Rh(CH2CHCH2)* + H* -> Rh* + CH3CHCH2* on rhodium(111) | rev-vdW-DF2 (remark: the saddle is only one stage's, and another may be higher; DFT didn't follow the whole path) | transition-state Rh–C bond length for the bond being broken 2.48 Å | C-H bond length in the transition state (forming bond) 1.10 Å | abs(ν_imag) at the TS, rigid slab 17 cm-1 | q_Bader(ads) at the TS -0.02 e | ΔE_ZPE‡ for the forward reaction 0.08 eV